{"compound": "monoclinic HfO2", "space_group": "P21/c", "system": "substitutional zirconium impurity at the hafnium site adjacent to a substitutional lanthanum impurity at the hafnium site (Zr_Hf–La_Hf), charge +2, spin 3/2, about C1 symmetry, nucleus: O with 3 Hf at 2.13 to 2.28 Å and 1 O at 2.37 Å, with the most spin", "method": "r²SCAN on HSE06 geometries", "quadrupole coupling eQVzz/h of ¹⁷O [MHz]": -11.6, "net spin on the atom (in its Voronoi cell) [electrons]": 0.678}